First-principles data

[mBEEF] SnCd2MgO4 (#44): strong optical absorption onset E_onset at 10 μm⁻¹ = 1.728 eV, reflectance R at λ = 589 nm = 27.95 %, refractive index at 589 nm = 2.116, extinction coefficient at 589 nm = 1.427, refractive index at 193 nm = 1.583, extinction coefficient at 193 nm = 1.059
[HSE06 hybrid DFT] CdNb2O6 (C2/m): strong optical absorption onset E_onset at 10 μm⁻¹ = 5.497 eV, reflectance R at λ = 589 nm = 12.82 %, refractive index at 589 nm = 2.115, extinction coefficient at 589 nm = 0.000, refractive index at 193 nm = 2.821, extinction coefficient at 193 nm = 1.344
[GGA-PBEsol] AlScGa4Y2N8 (#38), uniaxial strain ∥ [001]: -2%: strong optical absorption onset E_onset at 10 μm⁻¹ = 3.155 eV, reflectance R at λ = 589 nm = 24.17 %, refractive index at 589 nm = 2.932, extinction coefficient at 589 nm = 0.079, refractive index at 193 nm = 2.057, extinction coefficient at 193 nm = 1.966
[HSE06 hybrid DFT] BiInRb2Br6 (#225), cell parameters taken from Rb2InBiI6: strong optical absorption onset E_onset at 10 μm⁻¹ = 3.094 eV, reflectance R at λ = 589 nm = 11.92 %, refractive index at 589 nm = 2.055, extinction coefficient at 589 nm = 0.000, refractive index at 193 nm = 1.071, extinction coefficient at 193 nm = 0.652
[HSE06 hybrid DFT] Y2Se3 (yttrium sesquiselenide) (#164): strong optical absorption onset E_onset at 10 μm⁻¹ = 2.754 eV, reflectance R at λ = 589 nm = 27.97 %, refractive index at 589 nm = 3.245, extinction coefficient at 589 nm = 0.000, refractive index at 193 nm = 2.058, extinction coefficient at 193 nm = 2.212
[HSE06 hybrid DFT] Cd3Ga3Si2SbO14 (P321): strong optical absorption onset E_onset at 10 μm⁻¹ = 5.222 eV, reflectance R at λ = 589 nm = 8.171 %, refractive index at 589 nm = 1.801, extinction coefficient at 589 nm = 0.000, refractive index at 193 nm = 1.997, extinction coefficient at 193 nm = 0.315
[r2SCAN+rVV10] scheelite-type hafnium germanate: strong optical absorption onset E_onset at 10 μm⁻¹ = 5.321 eV, reflectance R at λ = 589 nm = 12.54 %, refractive index at 589 nm = 2.097, extinction coefficient at 589 nm = 0.000, refractive index at 193 nm = 2.658, extinction coefficient at 193 nm = 0.418
[M06-2X] SiI4 (tetraiodosilane) (#217): strong optical absorption onset E_onset at 10 μm⁻¹ = 6.801 eV, reflectance R at λ = 589 nm = 7.076 %, refractive index at 589 nm = 1.725, extinction coefficient at 589 nm = 0.000, refractive index at 193 nm = 2.171, extinction coefficient at 193 nm = 0.026
[HSE06+D3(BJ)] AlGaNP (#31): strong optical absorption onset E_onset at 10 μm⁻¹ = 3.128 eV, reflectance R at λ = 589 nm = 24.13 %, refractive index at 589 nm = 2.928, extinction coefficient at 589 nm = 0.093, refractive index at 193 nm = 2.819, extinction coefficient at 193 nm = 2.359
[rev-vdW-DF2] SbGaCl6 (#5): strong optical absorption onset E_onset at 10 μm⁻¹ = 3.330 eV, reflectance R at λ = 589 nm = 16.75 %, refractive index at 589 nm = 2.386, extinction coefficient at 589 nm = 0.000, refractive index at 193 nm = 1.165, extinction coefficient at 193 nm = 1.248
[r2SCAN meta-GGA] AgLuKFrCl6 (#216): strong optical absorption onset E_onset at 10 μm⁻¹ = 5.019 eV, reflectance R at λ = 589 nm = 8.319 %, refractive index at 589 nm = 1.811, extinction coefficient at 589 nm = 0.000, refractive index at 193 nm = 2.349, extinction coefficient at 193 nm = 0.521
[GGA-PBEsol] CaBPO5 (P3221): strong optical absorption onset E_onset at 10 μm⁻¹ = 7.106 eV, reflectance R at λ = 589 nm = 7.669 %, refractive index at 589 nm = 1.766, extinction coefficient at 589 nm = 0.000, refractive index at 193 nm = 2.119, extinction coefficient at 193 nm = 0.016
[B1WC] HgMg5S4Se2 (#156), (11-20) in-plane biaxial strain of -1.5%: strong optical absorption onset E_onset at 10 μm⁻¹ = 4.162 eV, reflectance R at λ = 589 nm = 15.44 %, refractive index at 589 nm = 2.294, extinction coefficient at 589 nm = 0.004, refractive index at 193 nm = 2.944, extinction coefficient at 193 nm = 0.859
[r2SCAN meta-GGA] Mg2Cd2Se3Te (#156): strong optical absorption onset E_onset at 10 μm⁻¹ = 3.145 eV, reflectance R at λ = 589 nm = 20.00 %, refractive index at 589 nm = 2.614, extinction coefficient at 589 nm = 0.086, refractive index at 193 nm = 1.936, extinction coefficient at 193 nm = 1.776
[HSE06 hybrid DFT] In2NaAgTe4 (#121): strong optical absorption onset E_onset at 10 μm⁻¹ = 2.144 eV, reflectance R at λ = 589 nm = 25.68 %, refractive index at 589 nm = 2.981, extinction coefficient at 589 nm = 0.443, refractive index at 193 nm = 1.983, extinction coefficient at 193 nm = 2.178
[HSE06 hybrid DFT] ZnBa3Se4 (#167), +1.6% strain along the [0001] axis, no transverse cell relaxation: strong optical absorption onset E_onset at 10 μm⁻¹ = 3.551 eV, reflectance R at λ = 589 nm = 16.32 %, refractive index at 589 nm = 2.356, extinction coefficient at 589 nm = 0.000, refractive index at 193 nm = 2.335, extinction coefficient at 193 nm = 1.856
[r2SCAN meta-GGA] perovskite bismuth indate (#33), (100) in-plane biaxial strain of +2.25%: strong optical absorption onset E_onset at 10 μm⁻¹ = 3.591 eV, reflectance R at λ = 589 nm = 17.70 %, refractive index at 589 nm = 2.453, extinction coefficient at 589 nm = 0.000, refractive index at 193 nm = 1.969, extinction coefficient at 193 nm = 1.456
[r2SCAN0] SbGaO2Se (#99), (001) in-plane biaxial strain of -0.75%: strong optical absorption onset E_onset at 10 μm⁻¹ = 3.901 eV, reflectance R at λ = 589 nm = 20.74 %, refractive index at 589 nm = 2.672, extinction coefficient at 589 nm = 0.000, refractive index at 193 nm = 2.600, extinction coefficient at 193 nm = 1.753
[LC-ωPBE] Ga6As3P2Sb (#8), uniaxial strain ∥ [001]: +2%: strong optical absorption onset E_onset at 10 μm⁻¹ = 5.721 eV, reflectance R at λ = 589 nm = 20.23 %, refractive index at 589 nm = 2.635, extinction coefficient at 589 nm = 0.000, refractive index at 193 nm = 4.180, extinction coefficient at 193 nm = 0.939
[mBJ] TaAlCa2O6 (#225): strong optical absorption onset E_onset at 10 μm⁻¹ = 5.797 eV, reflectance R at λ = 589 nm = 10.23 %, refractive index at 589 nm = 1.941, extinction coefficient at 589 nm = 0.000, refractive index at 193 nm = 2.865, extinction coefficient at 193 nm = 1.385
[HSE06 hybrid DFT] alpha-quartz SiO2 (P3221), +2.4% shear strain between [11-20] and [0001]: strong optical absorption onset E_onset at 10 μm⁻¹ = 9.633 eV, reflectance R at λ = 589 nm = 3.709 %, refractive index at 589 nm = 1.477, extinction coefficient at 589 nm = 0.000, refractive index at 193 nm = 1.562, extinction coefficient at 193 nm = 0.000 [measured: unstrained SiO2 (quartz, P3121): refractive index = 1.544 (optical frequencies)]
[evGW0@r2SCAN] BiScO4 (#65), (010) plane strained biaxially by +1%, remaining dimensions unchanged: strong optical absorption onset E_onset at 10 μm⁻¹ = 3.178 eV, reflectance R at λ = 589 nm = 15.95 %, refractive index at 589 nm = 2.330, extinction coefficient at 589 nm = 0.003, refractive index at 193 nm = 2.118, extinction coefficient at 193 nm = 0.532
[N12-SX] CaZrO3 (calcium zirconium oxide) (#127): strong optical absorption onset E_onset at 10 μm⁻¹ = 6.012 eV, reflectance R at λ = 589 nm = 10.92 %, refractive index at 589 nm = 1.987, extinction coefficient at 589 nm = 0.000, refractive index at 193 nm = 2.700, extinction coefficient at 193 nm = 0.410 [measured: CaZrO3 (orthorhombic perovskite, Pnma): refractive index = 2.06 (at 589 nm, greatest principal value)]
[HSE06 hybrid DFT] MgTe (magnesium telluride) (#136): strong optical absorption onset E_onset at 10 μm⁻¹ = 4.191 eV, reflectance R at λ = 589 nm = 15.64 %, refractive index at 589 nm = 2.309, extinction coefficient at 589 nm = 0.000, refractive index at 193 nm = 2.190, extinction coefficient at 193 nm = 2.126